Calculations on monoclinic ordered Cu5Sn0.5Ge0.5 (space group C2/m) (at p = 6 GPa) with DFT (PBEsol) (remark: without LO-TO splitting) yield a top zone-centre optical mode of 265 cm-1.

Calculations on cubic Ni3PdGa8 (space group Pm-3m) with MACE-MPA-0 (machine-learned potential) (remark: without LO-TO splitting) yield a top zone-centre optical mode of 217 cm-1.

Experiment gives unstrained Cu0.8Ni0.2 (alloy) a band gap of 0 eV (metallic, no gap). With HSE03, we obtain for tetragonal NiCu4 (space group I4/m) (under biaxial strain of -1.2% in the (001) plane) a calculated energy gap of 0.00 eV.

Calculations on cubic ordered Mo0.5W0.5V2 (space group F-43m) with MACE-MPA-0 (machine-learned potential) yield a polycrystalline longitudinal elastic wave velocity v_l of 5.877 km s⁻¹, an aggregate shear-wave velocity V_S of 2.992 km s⁻¹ and a Θ_D (elastic) of 411.5 K.